1. ScAlN2 (Pmc21): PBEsol, with HSE06's band energies thermopower magnitude at an electron density of 10¹⁸ cm⁻³ from the same model 460 μV/K, DOS effective mass m*d of electrons with HSE06 band energies 0.82 mₑ